| compound | symmetry | method | remark | result |
|---|---|---|---|---|
| Ti4AlC2Se | P-6m2 | DFT-r2SCAN | - | mass per unit volume 4.874 g/cc; average nearest-neighbor distance 2.290 angstrom; a 3.161 angstrom; unit-cell parameter c 12.66 angstrom; average Al-site bond length (12 nearest neighbors) 3.029 angstrom |
| tetragonal Y3FeZn2 | No. 123 | DFT-HSE06 | doubtful: the cell isn't fully relaxed; without LO-TO splitting | maximum zone-center phonon frequency (no LO-TO splitting) 183 cm⁻¹ |